First-principles data

With DFT (r2SCAN), we obtain for tetragonal Hf5NbFe4 in P4/mmm, no. 123 a formation energy from the elements of -0.08 eV/atom.
Calculations on Cs2TlUI8 in P-1 with r²SCAN+U yield a formation energy from the elements of -1.15 eV/atom.
With DFT (r2SCAN), we obtain for monoclinic Rh6PtGa in C2/m, no. 12 a formation energy from the elements of -0.18 eV/atom.
With DFT (r2SCAN), we obtain for cubic TaNb6Pd in Pm-3, no. 200 a formation energy from the elements of -0.06 eV/atom.
Calculations on monoclinic La3Pd4Zn2 in C2/m, no. 12 with DFT (r2SCAN) yield a formation energy from the elements of -0.77 eV/atom.
With r²SCAN+U, we obtain for cubic Ra2YbWO6 in Fm-3m, no. 225 a formation energy from the elements of -3.02 eV/atom.
With DFT (r2SCAN), we obtain for tetragonal La2PtO2 in I4/mmm, no. 139 a formation energy from the elements of -2.76 eV/atom.
With r²SCAN+U, we obtain for trigonal LiInNpBr6 in P-31c, no. 163 a formation energy from the elements of -1.47 eV/atom.